DFT results

With r²SCAN, we obtain for Li₄S₈SbY₃ (R3̄m, no. 166) a volume per atom of 20.5 Å³ per atom.
Calculations on CoNiPd₂ (P4/mmm, no. 123) with r²SCAN yield a volume per atom of 13.0 Å³ per atom.